DFT-LDA gives a two-dimensional (2D) nanosheet of SnPtS$_4$ (space group C2/m, no. 12) (1 monolayer) an electron affinity of 4.97 eV.

DFT (r2SCAN) predicts that the (100) surface of BaLi2GeS4 (space group I-42m) (13.4 Å film) has an electron affinity of 3.74 eV.

DFT (PBE) gives the (100) surface plane of tetragonal copper cadmium germanium selenide (film thickness 8.6 Å) an electron affinity of 4.61 eV.

optB86b-vdW gives a sheet of 3R-MoSSe (space group R3m) (3 layers) (remark: doubtful) an electron affinity of 5.84 eV.

DFT (PBE) predicts that the (11-20) surface of CsRbI2 (space group R-3m) (8.1 Å film) has an electron affinity of 1.83 eV.

DFT-LDA predicts that a two-dimensional (2D) nanosheet of zirconium triselenide (space group P2$_1$/m, no. 11) (1 monolayer) has an electron affinity of 5.22 eV.

WC predicts that the (010) surface plane of TiGeO$_4$ (space group Cmmm, no. 65) (film thickness 6.4 Å) has an electron affinity of 6.06 eV.

revPBE gives the (11-20) surface of GaAlNAs (space group R3m) (7.1 Å film) an electron affinity of 3.84 eV.

DFT (PBEsol) predicts that a (11-20)-oriented film of AlBN$_2$ (approx. thickness: 9 Å, orientation: {110} (parent cubic basis)) has an electron affinity of 2.67 eV.

PBE+D3(BJ) gives the (110) surface of stishovite (SiO2) (space group P42/mnm) (12.0 Å film) an electron affinity of 4.07 eV. In experiments on SiO2 (amorphous), the electron affinity is 0.9 eV (298 K).

DFT (r2SCAN) predicts that the (100) surface plane of NaAlGe (space group P4/nmm, no. 129) (film thickness 8.4 Å) has an electron affinity of 3.12 eV.

WC gives the (11-20) surface of Pb2SnS2Se (space group P3m1) (6.4 Å film) an electron affinity of 3.77 eV.

DFT (r2SCAN) predicts that the (11-20) surface plane of InAlPSb (space group R3m, no. 160) (film thickness 4.3 Å) has an electron affinity of 3.60 eV.

PBE+rVV10L gives a two-dimensional (2D) nanosheet of arsenic triselenide (space group C2/m, no. 12) (N = 4 layers) an electron affinity of 4.51 eV.

DFT (r2SCAN) gives the (11-20) surface plane of potassium bismuth sulfide (space group R-3m, no. 166) (film thickness 12.3 Å) an electron affinity of 2.37 eV.

PBE0@PBE gives the (11-20) surface plane of lanthanum yttrium oxide (space group P3m1, no. 156) (film thickness 3.8 Å) an electron affinity of 0.90 eV.

HSE06@PBE gives the (10-10) surface plane of wurtzite cadmium selenide (film thickness 3.8 Å) an electron affinity of 3.75 eV. Experiment gives CdSe (hexagonal, P63mc) an electron affinity of 4.95 eV.

PBE+D3 predicts that the (010) surface plane of GaAlN$_2$ (space group Cm, no. 8) (film thickness 6.3 Å) has an electron affinity of 3.50 eV.

HSEsol predicts that the (11-20) surface plane of wurtzite indium nitride (film thickness 3.6 Å) has an electron affinity of 4.18 eV. Experimentally, InN (P63mc) has an electron affinity of 5.8 eV.

DFT (PBEsol) predicts that the (100) surface of Sr4As2O (space group I4/mmm) (9.6 Å film) has an electron affinity of 2.09 eV.

DFT (r2SCAN) gives the (010) surface plane of Pb$_4$SnS$_5$ (space group Immm, no. 71) (film thickness 5.8 Å) an electron affinity of 2.65 eV.

HSE06@PBE predicts that the (010) surface plane of sinoite (disilicon dinitride oxide) (film thickness 11.0 Å) has an electron affinity of 2.91 eV.

hybrid DFT (HSE06) gives a sheet of ZnAl2P2I2 (space group Fmm2) (2 layers) (remark: doubtful) an electron affinity of 3.65 eV.

r²SCAN+rVV10 predicts that the (100) surface plane of VNbO$_4$ (space group Imm2, no. 44) (film thickness 8.0 Å) has an electron affinity of 4.47 eV.

HSEsol predicts that the (11-20) surface of wurtzite InSb (space group P63mc) (7.0 Å film) has an electron affinity of 4.13 eV. Experimentally, InSb (phase not stated) has an electron affinity of 4.59 eV (77 K).

DFT (r2SCAN) predicts that the (11-20) surface plane of K$_4$ZnAs$_2$ (space group R-3m, no. 166) (film thickness 8.5 Å) has an electron affinity of 2.33 eV.

DFT-LDA gives a sheet of α-PbO (space group P4/nmm) (3 layers) an electron affinity of 2.88 eV.

PBE+D3(BJ) gives the (001) surface plane of sodium hexafluorophosphate (space group Fm-3m, no. 225) (film thickness 3.9 Å) an electron affinity of 2.02 eV.

DFT (PBEsol) gives the (010) surface plane of orthorhombic zinc germanium nitride (space group Pna2$_1$, no. 33) (film thickness 13.0 Å) an electron affinity of 4.54 eV.

DFT (PBEsol) predicts that the (100) surface plane of Ga$_2$AlAs$_2$Sb (space group Pmn2$_1$, no. 31) (film thickness 8.2 Å) has an electron affinity of 4.13 eV.

DFT (PBEsol) predicts that the (100) surface plane of MgTaNbO$_6$ (space group P4$_2$nm, no. 102) (film thickness 9.5 Å) has an electron affinity of 5.36 eV.

DFT (PBEsol) predicts that the (0001) surface plane of InCu$_3$O$_2$ (space group R-3m, no. 166) (film thickness 6.5 Å) has an electron affinity of 3.91 eV.